As measured, FePt (P4/mmm) has a density of 15.5 g/cm³ (equiatomic permanent-magnet alloy). Within GGA-PBEsol, FePt (iron platinum) (R3̄m, No. 166) is found to have a theoretical density of 15.44 g/cm³, an average nearest-neighbor distance ⟨dNN⟩ of 2.659 Å, a cell parameter a of 2.686 Å, a lattice constant c of 12.96 Å and a Fe-site bond length averaged over the 12 nearest neighbours of 2.673 Å.

Within r²SCAN, ordered W₀.₇₅Mo₀.₂₅O₃ (P4mm, No. 99) (remark: doubtful) is found to have an electron effective mass of 0.26 m0.

Within r²SCAN, a 2D sheet of Ba₅SnO₆ (in the Pb₅SnO₆ lattice) (remark: doubtful) is found to have an ionisation energy of 1.26 eV.

ordered Mg₀.₅Cd₀.₅S (R3̄m, No. 166) (-1.6% uniaxial deformation along [112̄0]) was studied in GGA-PBE, where its mean transverse normal strain equals 0.425 %.

Al₃P₂Sb (P3m1, No. 156) (in the Ga₃P₂Sb lattice) was studied in GGA-PBE, where its theoretical electronic band gap equals 0.39 eV.

Ca2SSe (P3m1) (on the lattice of Cd2SSe) was studied in SevenNet-0 (machine-learned potential), where its C11 equals 69.85 GPa, its C12 equals 68.18 GPa, its C13 equals 68.42 GPa, its C33 equals 47.40 GPa and its C44 equals 0.93 GPa.

Within rSCAN, Ga₂ScIn₃N₆ (C2, No. 5) is found to have an orientationally averaged effective hole mass (harmonic average) of 0.618 m0.

Within HSE06@PBE, ZrSi2O6 (C222) (+2% uniaxial strain along [100]) is found to have a theoretical lowest direct bandgap of 6.943 eV.